Simulation summary

Task: estimate the G0W0@ωB97X-D3(BJ)//ωB97X-D3(BJ) result for gaseous CF3CH=CHF (name: (E)-1,3,3,3-tetrafluoropropene).
Answer: binding energy of occupied level 7, counted from the highest, with levels of like energy grouped 17.3 eV, binding energy of occupied level 8, counted from the highest, with levels of like energy grouped 17.3 eV, binding energy of occupied level 9, counted from the highest, with levels of like energy grouped 18.7 eV and binding energy of occupied level 10, counted from the highest, with levels of like energy grouped 19.9 eV

Q: What does G0W0@ωB97X-D3(BJ)//ωB97X-D3(BJ) give for gaseous RuCl2(CO)3 (name: tricarbonyldichlororuthenium) (remark: not checked against measurements)?
A: The binding energy of occupied level 7, counted from the highest, with levels of like energy grouped is 12.3 eV, the binding energy of occupied level 8, counted from the highest, with levels of like energy grouped is 12.6 eV, the binding energy of occupied level 9, counted from the highest, with levels of like energy grouped is 17.2 eV, the binding energy of occupied level 10, counted from the highest, with levels of like energy grouped is 17.7 eV, the binding energy of occupied level 11, counted from the highest, with levels of like energy grouped is 20.4 eV and the binding energy of occupied level 12, counted from the highest, with levels of like energy grouped is 23.7 eV.

Q: What does G0W0@ωB97X-D3(BJ)//ωB97X-D3(BJ) give for gaseous SeCl(OiPr) (name: chloro(isopropoxo)selenium)?
A: The binding energy of occupied level 7, counted from the highest, with levels of like energy grouped is 13.5 eV, the binding energy of occupied level 8, counted from the highest, with levels of like energy grouped is 14.1 eV, the binding energy of occupied level 9, counted from the highest, with levels of like energy grouped is 15.5 eV, the binding energy of occupied level 10, counted from the highest, with levels of like energy grouped is 15.9 eV, the binding energy of occupied level 11, counted from the highest, with levels of like energy grouped is 16.8 eV and the binding energy of occupied level 12, counted from the highest, with levels of like energy grouped is 19.5 eV.

Q: What does G0W0@ωB97X-D3(BJ)//ωB97X-D3(BJ) give for gaseous PF2Br (name: bromodifluorophosphine)?
A: The binding energy of occupied level 7, counted from the highest, with levels of like energy grouped is 18.0 eV and the binding energy of occupied level 8, counted from the highest, with levels of like energy grouped is 19.0 eV.

Q: What does G0W0@ωB97X-D3(BJ)//ωB97X-D3(BJ) give for gaseous WCl5(OH) (name: pentachloro(hydroxo)tungsten) (remark: not checked against measurements)?
A: The binding energy of occupied level 7, counted from the highest, with levels of like energy grouped is 13.9 eV, the binding energy of occupied level 8, counted from the highest, with levels of like energy grouped is 14.3 eV, the binding energy of occupied level 9, counted from the highest, with levels of like energy grouped is 15.0 eV, the binding energy of occupied level 10, counted from the highest, with levels of like energy grouped is 15.1 eV, the binding energy of occupied level 11, counted from the highest, with levels of like energy grouped is 15.2 eV and the binding energy of occupied level 12, counted from the highest, with levels of like energy grouped is 15.3 eV.

Q: What does G0W0@ωB97X-D3(BJ)//ωB97X-D3(BJ) give for gaseous Ta(NH2)5 (name: pentaamidotantalum) (remark: not checked against measurements)?
A: The binding energy of occupied level 7, counted from the highest, with levels of like energy grouped is 12.9 eV, the binding energy of occupied level 8, counted from the highest, with levels of like energy grouped is 13.6 eV, the binding energy of occupied level 9, counted from the highest, with levels of like energy grouped is 14.2 eV, the binding energy of occupied level 10, counted from the highest, with levels of like energy grouped is 15.3 eV, the binding energy of occupied level 11, counted from the highest, with levels of like energy grouped is 16.0 eV and the binding energy of occupied level 12, counted from the highest, with levels of like energy grouped is 16.3 eV.

Task: estimate the G0W0@ωB97X-D3(BJ)//ωB97X-D3(BJ) result for gaseous BMe3(thf) (name: trimethyl(tetrahydrofuran)boron).
Answer: binding energy of occupied level 7, counted from the highest, with levels of like energy grouped 12.9 eV, binding energy of occupied level 8, counted from the highest, with levels of like energy grouped 13.3 eV, binding energy of occupied level 9, counted from the highest, with levels of like energy grouped 13.7 eV, binding energy of occupied level 10, counted from the highest, with levels of like energy grouped 14.0 eV, binding energy of occupied level 11, counted from the highest, with levels of like energy grouped 14.6 eV and binding energy of occupied level 12, counted from the highest, with levels of like energy grouped 15.1 eV

Q: What does G0W0@ωB97X-D3(BJ)//ωB97X-D3(BJ) give for gaseous nacnac (name: the neutral radical of the N,N'-dimethyl-2,4-pentanediiminato ligand) (remark: not checked against measurements)?
A: The binding energy of occupied level 7, counted from the highest, with levels of like energy grouped is 11.1 eV, the binding energy of occupied level 8, counted from the highest, with levels of like energy grouped is 11.8 eV, the binding energy of occupied level 9, counted from the highest, with levels of like energy grouped is 12.8 eV, the binding energy of occupied level 10, counted from the highest, with levels of like energy grouped is 13.1 eV, the binding energy of occupied level 11, counted from the highest, with levels of like energy grouped is 13.6 eV and the binding energy of occupied level 12, counted from the highest, with levels of like energy grouped is 14.1 eV.

Task: estimate the G0W0@ωB97X-D3(BJ)//ωB97X-D3(BJ) result for gaseous Ru(EtCp)Et(CO)2 (name: dicarbonyl(ethyl)(ethylcyclopentadienyl)ruthenium) (remark: not checked against measurements).
Answer: binding energy of occupied level 7, counted from the highest, with levels of like energy grouped 12.0 eV, binding energy of occupied level 8, counted from the highest, with levels of like energy grouped 12.4 eV, binding energy of occupied level 9, counted from the highest, with levels of like energy grouped 12.8 eV, binding energy of occupied level 10, counted from the highest, with levels of like energy grouped 13.6 eV, binding energy of occupied level 11, counted from the highest, with levels of like energy grouped 14.1 eV and binding energy of occupied level 12, counted from the highest, with levels of like energy grouped 14.5 eV

Q: What does G0W0@ωB97X-D3(BJ)//ωB97X-D3(BJ) give for gaseous W(NH2)2 (name: diamidotungsten) (remark: not checked against measurements; a ground state's spin is unsure)?
A: The binding energy of occupied level 7, counted from the highest, with levels of like energy grouped is 10.0 eV, the binding energy of occupied level 8, counted from the highest, with levels of like energy grouped is 12.4 eV, the binding energy of occupied level 9, counted from the highest, with levels of like energy grouped is 14.1 eV, the binding energy of occupied level 10, counted from the highest, with levels of like energy grouped is 14.4 eV, the binding energy of occupied level 11, counted from the highest, with levels of like energy grouped is 16.0 eV and the binding energy of occupied level 12, counted from the highest, with levels of like energy grouped is 25.7 eV.

Q: What does G0W0@ωB97X-D3(BJ)//ωB97X-D3(BJ) give for gaseous AlCl(OSiMe3) (name: chloro(trimethylsiloxo)aluminium) (remark: not checked against measurements)?
A: The binding energy of occupied level 7, counted from the highest, with levels of like energy grouped is 14.1 eV, the binding energy of occupied level 8, counted from the highest, with levels of like energy grouped is 14.3 eV, the binding energy of occupied level 9, counted from the highest, with levels of like energy grouped is 14.5 eV, the binding energy of occupied level 10, counted from the highest, with levels of like energy grouped is 14.8 eV, the binding energy of occupied level 11, counted from the highest, with levels of like energy grouped is 17.1 eV and the binding energy of occupied level 12, counted from the highest, with levels of like energy grouped is 22.1 eV.

Q: What does G0W0@ωB97X-D3(BJ)//ωB97X-D3(BJ) give for gaseous Cu(acac)(PF3) (name: (acetylacetonato)(trifluorophosphine)copper) (remark: not checked against measurements)?
A: The binding energy of occupied level 7, counted from the highest, with levels of like energy grouped is 10.9 eV, the binding energy of occupied level 8, counted from the highest, with levels of like energy grouped is 12.3 eV, the binding energy of occupied level 9, counted from the highest, with levels of like energy grouped is 12.9 eV, the binding energy of occupied level 10, counted from the highest, with levels of like energy grouped is 13.6 eV, the binding energy of occupied level 11, counted from the highest, with levels of like energy grouped is 13.7 eV and the binding energy of occupied level 12, counted from the highest, with levels of like energy grouped is 14.1 eV.

Q: What does G0W0@ωB97X-D3(BJ)//ωB97X-D3(BJ) give for gaseous NCl2Br (name: bromodichloroamine)?
A: The binding energy of occupied level 7, counted from the highest, with levels of like energy grouped is 16.5 eV and the binding energy of occupied level 8, counted from the highest, with levels of like energy grouped is 16.8 eV.

Q: What does G0W0@ωB97X-D3(BJ)//ωB97X-D3(BJ) give for gaseous SiH2FCl (name: chlorofluorosilane) (remark: not checked against measurements)?
A: The binding energy of occupied level 7, counted from the highest, with levels of like energy grouped is 25.9 eV and the binding energy of occupied level 8, counted from the highest, with levels of like energy grouped is 37.7 eV.

Task: estimate the G0W0@ωB97X-D3(BJ)//ωB97X-D3(BJ) result for gaseous Sc(NH2)(OEt)2 (name: amidodiethoxoscandium) (remark: not checked against measurements).
Answer: binding energy of occupied level 7, counted from the highest, with levels of like energy grouped 14.1 eV, binding energy of occupied level 8, counted from the highest, with levels of like energy grouped 15.2 eV, binding energy of occupied level 9, counted from the highest, with levels of like energy grouped 15.3 eV, binding energy of occupied level 10, counted from the highest, with levels of like energy grouped 15.6 eV, binding energy of occupied level 11, counted from the highest, with levels of like energy grouped 15.8 eV and binding energy of occupied level 12, counted from the highest, with levels of like energy grouped 19.9 eV

Q: What does G0W0@ωB97X-D3(BJ)//ωB97X-D3(BJ) give for gaseous SiF2(NHMe) (name: difluoro(methylamido)silicon) (remark: not checked against measurements)?
A: The binding energy of occupied level 7, counted from the highest, with levels of like energy grouped is 15.7 eV, the binding energy of occupied level 8, counted from the highest, with levels of like energy grouped is 15.7 eV, the binding energy of occupied level 9, counted from the highest, with levels of like energy grouped is 16.4 eV, the binding energy of occupied level 10, counted from the highest, with levels of like energy grouped is 17.2 eV, the binding energy of occupied level 11, counted from the highest, with levels of like energy grouped is 17.7 eV and the binding energy of occupied level 12, counted from the highest, with levels of like energy grouped is 19.3 eV.

Q: What does G0W0@ωB97X-D3(BJ)//ωB97X-D3(BJ) give for gaseous TeCl3 (name: tellurium trichloride) (remark: not checked against measurements)?
A: The binding energy of occupied level 7, counted from the highest, with levels of like energy grouped is 12.3 eV, the binding energy of occupied level 8, counted from the highest, with levels of like energy grouped is 12.9 eV, the binding energy of occupied level 9, counted from the highest, with levels of like energy grouped is 13.3 eV, the binding energy of occupied level 10, counted from the highest, with levels of like energy grouped is 13.9 eV, the binding energy of occupied level 11, counted from the highest, with levels of like energy grouped is 14.6 eV and the binding energy of occupied level 12, counted from the highest, with levels of like energy grouped is 14.8 eV.

Q: What does G0W0@ωB97X-D3(BJ)//ωB97X-D3(BJ) give for gaseous CFBrI (name: bromofluoroiodomethyl radical) (remark: not checked against measurements)?
A: The binding energy of occupied level 7, counted from the highest, with levels of like energy grouped is 12.9 eV, the binding energy of occupied level 8, counted from the highest, with levels of like energy grouped is 13.2 eV, the binding energy of occupied level 9, counted from the highest, with levels of like energy grouped is 16.4 eV, the binding energy of occupied level 10, counted from the highest, with levels of like energy grouped is 16.9 eV, the binding energy of occupied level 11, counted from the highest, with levels of like energy grouped is 17.0 eV and the binding energy of occupied level 12, counted from the highest, with levels of like energy grouped is 17.6 eV.

Task: estimate the G0W0@ωB97X-D3(BJ)//ωB97X-D3(BJ) result for gaseous MnO(OH)2 (name: dihydroxooxomanganese) (remark: not checked against measurements).
Answer: binding energy of occupied level 7, counted from the highest, with levels of like energy grouped 12.7 eV, binding energy of occupied level 8, counted from the highest, with levels of like energy grouped 12.8 eV, binding energy of occupied level 9, counted from the highest, with levels of like energy grouped 13.0 eV, binding energy of occupied level 10, counted from the highest, with levels of like energy grouped 13.2 eV, binding energy of occupied level 11, counted from the highest, with levels of like energy grouped 13.5 eV and binding energy of occupied level 12, counted from the highest, with levels of like energy grouped 13.8 eV

Task: estimate the G0W0@ωB97X-D3(BJ)//ωB97X-D3(BJ) result for gaseous SePhCl (name: chloro(phenyl)selenium).
Answer: binding energy of occupied level 7, counted from the highest, with levels of like energy grouped 12.9 eV, binding energy of occupied level 8, counted from the highest, with levels of like energy grouped 13.5 eV, binding energy of occupied level 9, counted from the highest, with levels of like energy grouped 14.3 eV, binding energy of occupied level 10, counted from the highest, with levels of like energy grouped 15.0 eV, binding energy of occupied level 11, counted from the highest, with levels of like energy grouped 15.6 eV and binding energy of occupied level 12, counted from the highest, with levels of like energy grouped 15.9 eV

Q: What does G0W0@ωB97X-D3(BJ)//ωB97X-D3(BJ) give for gaseous Ir(CO)(N2) (name: carbonyl(dinitrogen)iridium) (remark: not checked against measurements)?
A: The binding energy of occupied level 7, counted from the highest, with levels of like energy grouped is 15.4 eV, the binding energy of occupied level 8, counted from the highest, with levels of like energy grouped is 15.7 eV, the binding energy of occupied level 9, counted from the highest, with levels of like energy grouped is 17.0 eV, the binding energy of occupied level 10, counted from the highest, with levels of like energy grouped is 17.4 eV, the binding energy of occupied level 11, counted from the highest, with levels of like energy grouped is 18.9 eV and the binding energy of occupied level 12, counted from the highest, with levels of like energy grouped is 21.1 eV.

Task: estimate the G0W0@ωB97X-D3(BJ)//ωB97X-D3(BJ) result for gaseous CrMe2 (name: dimethylchromium) (remark: not checked against measurements).
Answer: binding energy of occupied level 7, counted from the highest, with levels of like energy grouped 10.1 eV, binding energy of occupied level 8, counted from the highest, with levels of like energy grouped 13.3 eV, binding energy of occupied level 9, counted from the highest, with levels of like energy grouped 13.4 eV and binding energy of occupied level 10, counted from the highest, with levels of like energy grouped 21.1 eV

Q: What does G0W0@ωB97X-D3(BJ)//ωB97X-D3(BJ) give for gaseous (SiH2O)3 (name: cyclotrisiloxane)?
A: The binding energy of occupied level 7, counted from the highest, with levels of like energy grouped is 15.8 eV, the binding energy of occupied level 8, counted from the highest, with levels of like energy grouped is 16.2 eV, the binding energy of occupied level 9, counted from the highest, with levels of like energy grouped is 16.9 eV and the binding energy of occupied level 10, counted from the highest, with levels of like energy grouped is 19.8 eV.

Task: estimate the G0W0@ωB97X-D3(BJ)//ωB97X-D3(BJ) result for gaseous In(MeCp)Me (name: methyl(methylcyclopentadienyl)indium) (remark: not checked against measurements).
Answer: binding energy of occupied level 7, counted from the highest, with levels of like energy grouped 12.2 eV, binding energy of occupied level 8, counted from the highest, with levels of like energy grouped 12.5 eV, binding energy of occupied level 9, counted from the highest, with levels of like energy grouped 13.2 eV, binding energy of occupied level 10, counted from the highest, with levels of like energy grouped 13.6 eV, binding energy of occupied level 11, counted from the highest, with levels of like energy grouped 13.9 eV and binding energy of occupied level 12, counted from the highest, with levels of like energy grouped 14.4 eV